At the rev-vdW-DF2 level, the reaction Ni(acac)2* → Ni(acac)* + acac* on Ni/Si-terminated NiSi(111) precovered with 2.6 N(CH3)2 per nm² (1.54 nm² cell, acac: acetylacetonate) (remark: this method missed its lab check on clean surfaces' barriers; the layer rearranges into a higher form than its reference, and a lower one may exist; an adsorbed state may be short-lived; a lower path may have been missed; DFT didn't follow the whole path) shows an energy barrier for the surface reaction from the adsorbed initial state of 0.02 eV.